{"compound": "As2CaGa2O7", "space_group": "R32, rhombohedral", "method": "PBEsol", "volume [Å³/atom]": 15}
{"compound": "InGa3S4", "space_group": "Cm", "method": "rev-vdW-DF2", "volume [Å³/atom]": 23}
{"compound": "Cu2Hf3Rh", "system": "(110) thin film, film thickness ~9 Å, {110}-oriented with respect to the parent cubic axes, Au in place of the outermost Cu", "method": "rev-vdW-DF2", "work function [eV]": 4.3}
{"compound": "Al5AsSb4 (1 0 0)", "space_group": "Imm2, orthorhombic", "system": "4.3 Å thick layer", "method": "HSE12s+SOC", "electron affinity [eV]": 3.6}
{"compound": "Fr2PoCl4Br2", "space_group": "I4/mmm", "system": "(101) surface, 12.4 Å film", "method": "HSE06", "electron affinity [eV]": 3.0}
{"compound": "Cd2HgMg3Te6", "space_group": "Cm, monoclinic", "method": "AM05", "calculated widest gap near the Fermi level [eV]": 0.958, "calculated gap between filled and empty levels [eV]": 0.958}
{"compound": "Cd4ZnO5", "space_group": "R3m", "system": "Cu substituting for Zn, 1 in 4", "method": "PBEsol", "net spin moment of the cell [μB]": 1.094, "largest spin moment on one atom [μB]": 0.558}
{"compound": "AgPtZr4 (1 0 1)", "space_group": "P4/mmm, tetragonal", "system": "9.5 Å thick layer", "method": "MS-PBEl", "remark": "doubtful: it includes the strain energy of another functional's geometry", "surface energy [J/m2]": 1.9}
{"compound": "Co4InS8 (0 0 1)", "space_group": "F-43m, cubic", "system": "14.4 Å thick layer", "method": "PBEsol", "surface energy [J/m2]": 0.3}
{"compound": "HfRhSi (0 1 0)", "space_group": "Pnma, orthorhombic", "system": "7.8 Å thick layer", "method": "LDA", "density of states within about 0.2 eV of the Fermi level [states/eV per atom]": 0.857}
{"compound": "Ga6Hf10N", "space_group": "P-31m, trigonal", "method": "HSE06", "density of states within about 0.4 eV of the Fermi level [states/eV per atom]": 0.512}
{"compound": "CsF2Tl", "space_group": "C2/m, monoclinic", "method": "HSE12s", "calculated smallest direct gap [eV]": 4.918}
{"compound": "HfMo2N4Nb", "space_group": "P3m1, trigonal", "system": "neutral V_Nb, 32-atom cell, μi = μi(pure element)", "method": "PET-OMat-S (machine-learned potential)", "defect formation energy [eV]": 1.0}
{"compound": "C2TiV", "system": "(11-20) thin film, thickness ≈ 7 Å, indices referred to the ordered cell, Cr substituted for the outermost V", "method": "r²SCAN", "work function [eV]": 4.0}
{"compound": "ClH4InNa2O4", "space_group": "P4/nmm, tetragonal", "method": "r²SCAN", "energy of formation [eV/atom]": -1.5}
{"compound": "Al3As8Ga2In3", "space_group": "Cm, monoclinic", "system": "neutral As_Al (site 2 of 3), 48-atom cell, μi = μi(pure element)", "method": "LDA", "remark": "doubtful: it includes the strain energy of another functional's geometry", "defect formation energy [eV]": 2.0}